Formula  Symmetry  Theory  Density of states within about 0.4 eV of the Fermi level [states/eV per atom]  Shear modulus (Hill average) [GPa]  Young's modulus (Hill average) [GPa]  Elastic constant C11 [GPa]  Elastic constant C12 [GPa]  Elastic constant C13 [GPa]
ScPtZn  P-62m  r²SCAN  0.649  29.05  81.07  174.2  115.3  115.7